At the r²SCAN+rVV10 level, orthorhombic Br2CdCl2Tl2 [Ama2] shows an electron density of states mass of 1.1 m_e, an effective density of conduction states at 300 K of 2.9e+19 per cm³, a distance to the next conduction band of 0.01 eV, a hole mass of 0.95 m_e, a hole density of states mass of 0.91 m_e and an effective density of valence states at 300 K of 2.2e+19 per cm³.